Simulation summary

compound  symmetry  case  functional  result
PdPtSi<sub>4</sub>Ti<sub>2</sub>  Pm  biaxially strained by -3.6% in the (100) plane  revPBE  electronic DOS in a window of about ±0.2 eV centered on the Fermi energy 0.491 states/eV per atom
AsGaMo  I4mm  biaxially strained by -1.6% in the (110) plane  PET-OMAD-S (machine-learned potential)  V/N 14.5 Å³ per atom